[r²SCAN] monoclinic hafnium dioxide (P2_1/c), C_{O}, O site surrounded by 3 Hf atoms averaging 2.08 Å away, m_tot(q = +4) = 0 μB, m_tot(q = +3) = 1 μB, q = +3 not in its ground-state configuration (remark: it has rearranged away from the named sites; such barriers missed their lab check, and real ones can be far lower): classical e⁻ capture barrier (CCD curve crossing, q_initial = +4) = 0.88 eV, ΔEb for e⁻ capture (Marcus), initial charge state +4 = 0.32 eV
[HISS] beta-trisilicon tetranitride (P6_3/m), Pt_{Si}, spin state with total moment 0 μB for defect charge 0 and 1 μB for defect charge -1 (remark: a lower electronic state was found; such barriers missed their lab check, and real ones can be far lower): classical h⁺ capture barrier (CCD curve crossing, q_initial = -1) = 1.39 eV, Eb (Marcus), hole capture, q = -1 = 0.66 eV
[DD-r2SCAN] quartz (silicon(IV) oxide) (P3_221), Au_{Si}, spin state with total moment 1 μB for defect charge 0 and 0 μB for defect charge -1 (remark: from an extrapolated curve; such barriers missed their lab check, and real ones can be far lower): classical h⁺ capture barrier (CCD curve crossing, q_initial = -1) = 1.93 eV
[HISS] alpha-Al2O3 (R-3c), interstitial Co, net spin 2 μB at charge +1 and 1 μB at charge 0 (remark: one charge is never the lowest (negative U); a lower electronic state was found; such barriers missed their lab check, and real ones can be far lower): classical e⁻ capture barrier (CCD curve crossing, q_initial = +1) = 0.21 eV, ΔEb for e⁻ capture (Marcus), initial charge state +1 = 0.19 eV
[HSE06] wurtzite gallium mononitride, nearest-neighbor H_{i}–V_{N} pair, spin state with total moment 1 μB for defect charge +1 and 0 μB for defect charge 0 (remark: one charge is never the lowest (negative U); from an extrapolated curve; such barriers missed their lab check, and real ones can be far lower): classical e⁻ capture barrier (CCD curve crossing, q_initial = +1) = 0.00 eV
[HISS] 4H-SiC (P63mc), Tc on Si's site, on the hexagonal site of Si, net spin 1 μB at charge 0 and 0 μB at charge -1 (remark: such barriers missed their lab check, and real ones can be far lower): classical e⁻ capture barrier (CCD curve crossing, q_initial = 0) = 0.46 eV, ΔEb for e⁻ capture (Marcus), initial charge state 0 = 0.40 eV
[HSE06] diamond cubic elemental silicon (Fd-3m), Pd_{Si}, spin state with total moment 0 μB for defect charge +2 and 1 μB for defect charge +1 (remark: from an extrapolated curve; such barriers missed their lab check, and real ones can be far lower): classical e⁻ capture barrier (CCD curve crossing, q_initial = +2) = 1.78 eV
[r²SCAN] β-Ga2O3 (C2/m), vacancy of Ga, on the Ga site with 4 O neighbours at a mean 1.84 Å, net spin 1 μB at charge -2 and 0 μB at charge -3, in a metastable form at charge -3 (remark: one charge is never the lowest (negative U); such barriers missed their lab check, and real ones can be far lower): classical e⁻ capture barrier (CCD curve crossing, q_initial = -2) = 0.03 eV, ΔEb for e⁻ capture (Marcus), initial charge state -2 = 0.08 eV